Calculated properties

r2SCAN+SOC predicts that a neutral H interstitial in Hf2Ir5Pt [Pbam] (32-atom cell) has a D(E) averaged from about 0.4 eV below to about 0.4 eV above E_F of 0.510 states/eV per atom.
r2SCAN+D3(BJ)-ATM predicts that Li substituting for Ga in Sc2Cu3Ga [R-3m] (1 in 4) has a D(E) averaged from about 0.4 eV below to about 0.4 eV above E_F of 0.681 states/eV per atom.
r²SCAN predicts that HfFeGa5 [P4/mmm] has a D(E) averaged from about 0.4 eV below to about 0.4 eV above E_F of 0.366 states/eV per atom.
LDA predicts that CaTcF6 [#225] (remark: doubtful: the average over energy may be far from the value at the Fermi level itself, and can even change the other way) has a D(E) averaged from about 0.4 eV below to about 0.4 eV above E_F of 1.013 states/eV per atom.
r²SCAN gives In_i^0 in InCoSb [#216] (24-atom cell) a D(E) averaged from about 0.4 eV below to about 0.4 eV above E_F of 0.437 states/eV per atom.
PBEsol predicts that Vac_Pt^0 (next to 4 Pt and 8 V) in V3Pt4Ni [#47] (32-atom cell) has a D(E) averaged from about 0.4 eV below to about 0.4 eV above E_F of 1.052 states/eV per atom.
LDA predicts that Nb_Ti^0 (next to 6 N) in Ti2Nb2CN3 [#123] (32-atom cell) has a D(E) averaged from about 0.4 eV below to about 0.4 eV above E_F of 0.444 states/eV per atom.
optB88-vdW predicts that V2Ru3Ir3 [#187] has a D(E) averaged from about 0.4 eV below to about 0.4 eV above E_F of 1.067 states/eV per atom.